Calculated properties

HSE06 gives V_O+NH near the interface of amorphous HfO2 on amorphous In2O3 (0.0 Å deep in a-HfO2, measured from interface 1) (remark: one site in one model; a lower state of another sort isn't counted; a lower structure may be missing; the passivant doesn't stay bonded at the defect; the defect moves or rebonds away from this site; its depth differs with its charge; not checked against measurements) a binding energy of NH relative to the free radical (Fermi energy at the centre of the band gap of amorphous In2O3, positive if favourable) of 4.45 eV.

HSE06 gives a regular As-As bond with added NH near the interface of Al2O3 on As-terminated GaAs(001) (interface 1 (Al2O3 on the upper As-terminated GaAs(001) face), 1.0 Å into the GaAs) (remark: one site in one model; a lower structure may be missing; the passivant doesn't stay bonded at the defect; the defect moves or rebonds away from this site; not checked against measurements) a NH-radical binding energy (bound if >0), q = 0 before and after binding of 3.45 eV.

r2SCAN predicts that a regular Ge-Ge bond with added NH near the interface of nitrided GeO2 on Ge(001) (at a depth of 1.1 Å in the Ge from interface 2) (remark: one site in one model; its rebonding leaves an atom further out short of a bond; a lower structure may be missing; a nearby site is lower; a lower state of another sort isn't counted; not checked against measurements) has a NH-radical binding energy (bound if >0), q = +1 before and after binding of 3.87 eV.